{"formula": "bare Cu(100) surface", "case": "N atom (bonded to 2 H and C, and to Cu of the surface) of intact adsorbed aniline, surface concentration Γ = 0.99 nm⁻²", "xc": "r2SCAN ΔSCF on r2SCAN+rVV10 geometries", "remark": "its lab check passed, but had no case like this", "N 1s core-level binding energy (CLBE, Fermi-level reference, aligned to one measured peak) [eV]": 400.58}
{"formula": "bare Cu2O(111)", "case": "N atom (in H8NSi3; bonded to 3 Si) of reacted trisilylamine (split into H8NSi3 (on Cu and O) and H (on Cu)), coverage 0.81 per nm²", "xc": "HSE06 ΔSCF on r2SCAN+rVV10 geometries", "remark": "its lab check passed, but had no case like this; another termination may be more stable; the surface is metastable, as it has a lower form; other products may be lower", "binding energy E_b of the nitrogen 1s level with respect to the vacuum level of the surface without adsorbates (calibrated to one measured line) [eV]": 403.34}
{"formula": "hydroxylated hexagonal La2O3(0001) with a surface OH concentration of 10.0 × 10¹⁴ cm⁻²", "case": "N atom (in C6H18N3Zr; bonded to 2 C and Zr; accepting an H bond from O; one of 3 alike) of the adsorbed product of the step O-H* + Zr(NMe2)4 → O-Zr(NMe2)3* + HNMe2, surface concentration Γ = 0.83 nm⁻²", "xc": "PBEsol ΔSCF on r2SCAN+rVV10 geometries", "remark": "its lab check passed, but had no case like this; one of several forms of this termination; the surface is metastable, as it has a lower form; the product may have lower forms; a little less sure, as it converged slowly", "binding energy E_b of the nitrogen 1s level with respect to the vacuum level of the surface without adsorbates (calibrated to one measured line) [eV]": 401.08}
{"formula": "aminated m-HfO2(001) (3.8 μ-NH2 nm⁻², 3.8 μ-OH nm⁻²)", "case": "N atom (bonded to 2 C and Hf, and to Hf of the surface) of intact adsorbed Hf(NMe2)4, surface concentration Γ = 0.95 nm⁻²", "xc": "r2SCAN ΔSCF on r2SCAN+rVV10 geometries", "remark": "its lab check passed, but had no case like this; the surface is metastable, as it has a lower form; at best metastable, as a reacted form is lower", "binding energy E_b of the nitrogen 1s level with respect to the vacuum level of the surface without adsorbates (calibrated to one measured line) [eV]": 401.82}
{"formula": "bare β-Si3N4(0001)", "case": "surface N atom (bonded to 2 Si, and to Ge of the adsorbate; 0.3 Å below the adsorbate-free surface's top heavy atom) beside reacted GeH4 (split into GeH3 (on N and Si) and H (on Si)), coverage 0.67 per nm²", "xc": "r2SCAN ΔSCF on r2SCAN+rVV10 geometries", "remark": "its lab check passed, but had no case like this; the surface is metastable, as it has a lower form; other products may be lower", "binding energy E_b of the nitrogen 1s level with respect to the vacuum level of the surface without adsorbates (calibrated to one measured line) [eV]": 403.47, "N 1s relative binding energy (substrate line set to zero) [eV]": 0.84, "initial-state contribution to the N 1s core-level shift relative to the substrate peak [eV]": 0.88, "final-state relaxation term in BE(N 1s) − BE(substrate N 1s) [eV]": -0.04}
{"formula": "bare Ir(111) surface", "case": "N atom (in C8H24N4Ta; bonded to 2 C and Ta; one of 2 alike) of the adsorbed product of the step Ta(NMe2)5 → Ta(NMe2)4* + NMe2*, surface concentration Γ = 0.98 nm⁻²", "xc": "r2SCAN ΔSCF on r2SCAN+rVV10 geometries", "remark": "its lab check passed, but had no case like this; the product may have lower forms; a charge-transfer final state, so the main line may lie higher", "N 1s core-level binding energy (CLBE, Fermi-level reference, aligned to one measured peak) [eV]": 397.89}
{"formula": "hydroxylated anatase TiO2(001) at a terminal OH coverage of 4.7 nm⁻²", "case": "N atom (bonded to 2 C and Hf, and to Ti of the surface; one of 2 alike) of intact adsorbed Hf(NMe2)4, surface concentration Γ = 0.78 nm⁻²", "xc": "HSE06 ΔSCF on r2SCAN+rVV10 geometries", "remark": "its lab check passed, but had no case like this; the real surface's full reconstruction is left out; at best metastable, as a reacted form is lower", "binding energy E_b of the nitrogen 1s level with respect to the vacuum level of the surface without adsorbates (calibrated to one measured line) [eV]": 403.50}
{"formula": "silylated SiO2 (α-cristobalite, (101) face) with 2.4 –OSi(CH₃)₃ and 2.4 residual OH per nm²", "case": "N atom (in a molecule with no bond to the surface; bonded to 2 C and Zr; one of 4 alike) of intact adsorbed Zr(NEtMe)4, surface concentration Γ = 0.61 nm⁻²", "xc": "r2SCAN ΔSCF on r2SCAN+rVV10 geometries", "remark": "its lab check passed, but had no case like this; one of several forms of this termination", "binding energy E_b of the nitrogen 1s level with respect to the vacuum level of the surface without adsorbates (calibrated to one measured line) [eV]": 401.86}
{"formula": "AlN(10-10) with one NH2 on each surface Al atom and one H on each surface N atom", "case": "surface N atom (bonded to 2 H and Al, and to Al of the adsorbate; donating 2 H bonds to N; level with the adsorbate-free surface's top heavy atom) beside the adsorbed product of the step N-AlEt2* + N2H4 → N-AlEt(NHNH2)* + C2H6 (earlier: AlEt3 monomer binds at N-H and loses Et as C2H6), surface concentration Γ = 1.08 nm⁻²", "xc": "PBEsol ΔSCF on r2SCAN+rVV10 geometries", "remark": "its lab check passed, but had no case like this; the product may have lower forms", "binding energy E_b of the nitrogen 1s level with respect to the vacuum level of the surface without adsorbates (calibrated to one measured line) [eV]": 402.61, "N 1s relative binding energy (substrate line set to zero) [eV]": 1.67}
{"formula": "bare (10-10) face of GaN", "case": "N atom (in C4H13N2Si; bonded to 2 C and Si) of reacted SiH(NMe2)3 (split into C4H13N2Si (on Ga and N) and C2H6N (on Ga)), surface concentration Γ = 1.01 nm⁻²", "xc": "PBEsol ΔSCF on r2SCAN+rVV10 geometries", "remark": "its lab check passed, but had no case like this; other products may be lower", "binding energy E_b of the nitrogen 1s level with respect to the vacuum level of the surface without adsorbates (calibrated to one measured line) [eV]": 403.82, "N 1s relative binding energy (substrate line set to zero) [eV]": 1.74}
{"formula": "bare Co(0001)", "case": "N atom (in C2H5N; bonded to 2 C, and to 2 Co of the surface) of the adsorbed product of the step NMe2* → MeN=CH2* + H* (earlier: NMe2 is adsorbed alone), coverage 1.19 per nm²", "xc": "PBEsol ΔSCF on r2SCAN+rVV10 geometries", "remark": "its lab check passed, but had no case like this; the product may have lower forms", "N 1s core-level binding energy (CLBE, Fermi-level reference, aligned to one measured peak) [eV]": 398.58}
{"formula": "Ge(001)–Al2O3 interface", "case": "added N atom (bonded to 3 Ge at 1.89 to 2.01 Å; 1.1 Å into the Ge from the interface) at a Ge dangling bond (backed by three Ge) with N in place of the Ge (charge 0; 1.1 Å into the Ge from the interface) in a stack", "xc": "PBEsol ΔSCF on HSE06 geometries", "remark": "atoms' shifts narrowly missed their lab check; one small model of the interface", "N 1s peak position in binding energy (zero at the Ge VBM, one-point experimental calibration) [eV]": 397.09}
{"formula": "chlorine-passivated Si0.5Ge0.5(100)-2×1 surface (one Cl on each dimer atom)", "case": "N atom (in C8H24HfN4; bonded to 2 C and Hf, and to Si of the surface) of reacted Hf(NMe2)4 (turned into C8H24ClHfN4 (with Cl from the slab, on Si)), surface concentration Γ = 0.82 nm⁻²", "xc": "HSE06 ΔSCF on r2SCAN+rVV10 geometries", "remark": "its lab check passed, but had no case like this; one random arrangement of the alloy; other products may be lower", "binding energy E_b of the nitrogen 1s level with respect to the vacuum level of the surface without adsorbates (calibrated to one measured line) [eV]": 404.54}
{"formula": "TiN(001)/a-HfO2/TiN(001) stack", "case": "N atom (bonded to 4 Ti at 1.98 to 2.09 Å; 2.2 Å from the defect's centre; in the electrode's outer plane) at a Ti vacancy (in the electrode's outer plane) in a stack", "xc": "PBEsol ΔSCF on r2SCAN geometries", "remark": "atoms' shifts narrowly missed their lab check; one small model of the interface; the stack has a lower, rebuilt form", "N 1s XPS peak position in binding energy (E_F = 0, calibrated to one measured peak) [eV]": 396.22, "N 1s CLS vs. the average BE in the defect-free electrode interior [eV]": -1.14, "nitrogen 1s chemical shift excluding final-state screening, referred to the average photoemission line inside the electrode when the defect is not present [eV]": -1.03, "N 1s CLS, final-state part (ref. electrode interior mean, no defect) [eV]": -0.11}
{"formula": "TiN(001)/a-Al2O3/TiN(001) stack", "case": "N atom (bonded to 1 H at 1.04 Å and 3 Ti at 2.14 to 2.16 Å; bonded to the added H; 4.2 Å into the electrode from the electrode's other outer plane) at interstitial H (3.6 Å into the electrode from the electrode's outer plane) in a stack", "xc": "LAK ΔSCF on r2SCAN geometries", "remark": "atoms' shifts narrowly missed their lab check; one small model of the interface; the stack has a lower, rebuilt form", "N 1s XPS peak position in binding energy (E_F = 0, calibrated to one measured peak) [eV]": 397.98, "N 1s CLS vs. the average BE in the defect-free electrode interior [eV]": 0.92}
{"formula": "hydroxylated β-Ga2O3(010) (5.8 terminal OH/nm², 5.8 bridging OH/nm²)", "case": "N atom (in C4H13N2OSn; bonded to 2 C and Sn) of the adsorbed product of the step O-Sn(NMe2)3* + H2O → O-Sn(NMe2)2(OH)* + HNMe2 (earlier: Sn(NMe2)4 binds at O-H and loses NMe2 as HNMe2), surface concentration Γ = 0.73 nm⁻²", "xc": "PBEsol ΔSCF on r2SCAN+rVV10 geometries", "remark": "its lab check passed, but had no case like this; the product may have lower forms", "binding energy E_b of the nitrogen 1s level with respect to the vacuum level of the surface without adsorbates (calibrated to one measured line) [eV]": 403.23}
{"formula": "clean (010)-oriented NiSi surface (Pnma convention, b shorter than a and c)", "case": "N atom (bonded to 2 C and Zr, and to Si of the surface; one of 2 alike) of intact adsorbed Zr(NMe2)4, surface concentration Γ = 0.44 nm⁻²", "xc": "RPBE ΔSCF on r2SCAN+rVV10 geometries", "remark": "its lab check passed, but had no case like this; the thin slab distorts; the surface is metastable, as it has a lower form; partly dissociated, with a bond stretched by over 18%", "N 1s core-level binding energy (CLBE, Fermi-level reference, aligned to one measured peak) [eV]": 399.01}
{"formula": "bare Mo(110) surface", "case": "N atom (in C8H21N2Si; bonded to H, C and Si, and to Mo of the surface; one of 2 alike) of reacted SiH2(NHtBu)2 (split into C8H21N2Si (on Mo) and H (on Mo)), surface concentration Γ = 0.65 nm⁻²", "xc": "RPBE ΔSCF on r2SCAN+rVV10 geometries", "remark": "its lab check passed, but had no case like this; other products may be lower", "N 1s core-level binding energy (CLBE, Fermi-level reference, aligned to one measured peak) [eV]": 398.61}
{"formula": "clean, distorted cubic TaN(100) surface", "case": "N atom (bonded to 2 C and Si) of intact adsorbed SiH(NMe2)3, surface concentration Γ = 0.65 nm⁻²", "xc": "r2SCAN ΔSCF on r2SCAN+rVV10 geometries", "remark": "its lab check passed, but had no case like this; the thin slab distorts; the surface is metastable, as it has a lower form; the slab is probably too thin, so it may be 0.4 eV off; the hole is probably overscreened in this small cell", "N 1s core-level binding energy (CLBE, Fermi-level reference, aligned to one measured peak) [eV]": 399.44, "N 1s relative binding energy (substrate line set to zero) [eV]": 1.02, "final-state relaxation term in BE(N 1s) − BE(substrate N 1s) [eV]": 2.07}
{"formula": "bare a-Al2O3 surface", "case": "N atom (bonded to 2 C, and to Al of the surface) of intact adsorbed pyridine, surface concentration Γ = 0.90 nm⁻²", "xc": "PBEsol ΔSCF on r2SCAN+rVV10 geometries", "remark": "one small patch, and a learned potential made the glass; a bond of the surface opens; less sure, as electrons probably drifted into a level that the hole pulls down", "binding energy E_b of the nitrogen 1s level with respect to the vacuum level of the surface without adsorbates (calibrated to one measured line) [eV]": 406.75}
{"formula": "TiN(111), with a full layer of O in the places of the next N, and H on one O in three", "case": "N atom (in C8H27HfN4; bonded to 2 C and Hf) of reacted Hf(NMe2)4 (turned into C8H27HfN4 (with H3 from the slab, on O)), coverage 0.62 per nm²", "xc": "RPBE ΔSCF on r2SCAN+rVV10 geometries", "remark": "its lab check passed, but had no case like this; an idealized termination; other products may be lower; the hole is probably overscreened in this small cell; a charge-transfer final state, so the main line may lie higher", "N 1s core-level binding energy (CLBE, Fermi-level reference, aligned to one measured peak) [eV]": 399.55, "N 1s relative binding energy (substrate line set to zero) [eV]": 2.33}
{"formula": "amorphous InGaZnO4 with 6.9 OH per nm²", "case": "N atom (bonded to 2 C and Ga) of intact adsorbed Ga(NMe2)3, coverage 0.86 per nm²", "xc": "HSE06 ΔSCF on r2SCAN+rVV10 geometries", "remark": "its lab check passed, but had no case like this; one small patch, and a learned potential made the glass; the surface is metastable, as it has a lower form; a bond of the surface opens", "binding energy E_b of the nitrogen 1s level with respect to the vacuum level of the surface without adsorbates (calibrated to one measured line) [eV]": 402.80}
{"formula": "bare (110) face of InP", "case": "N atom (in N2, which has no bond to the surface; bonded to N; one of 2 alike) of reacted N2O (split into N2 (with no bond to the surface) and O (on P)), surface concentration Γ = 0.68 nm⁻²", "xc": "HSE06 ΔSCF on r2SCAN+rVV10 geometries", "remark": "its lab check passed, but had no case like this; other products may be lower; less sure, as electrons probably drifted into a level that the hole pulls down; a charge-transfer final state, so the main line may lie higher", "binding energy E_b of the nitrogen 1s level with respect to the vacuum level of the surface without adsorbates (calibrated to one measured line) [eV]": 406.61}
{"formula": "a-HfO2/a-InGa3Zn2O8 stack", "case": "added N atom (bonded to 1 N at 1.25 Å and 2 Ga at 1.88 to 1.92 Å; 1.1 Å into the amorphous InGa3Zn2O8 from the interface) at an O vacancy with 2 N in place of 2 O beside it (charge +6; 0.5 Å into the amorphous InGa3Zn2O8 from the interface) in a stack", "xc": "r2SCAN ΔSCF on HSE06 geometries", "remark": "atoms' shifts narrowly missed their lab check; one small model of the interface; includes a wider rearrangement of the stack; an unsure alignment; atoms move off their sites; the defect has rebonded away from its first site; a final state kept from drawing electrons into an empty level", "N 1s peak position (binding energy, amorphous InGa3Zn2O8 VBM at zero, calibrated to one experimental peak) [eV]": 398.07}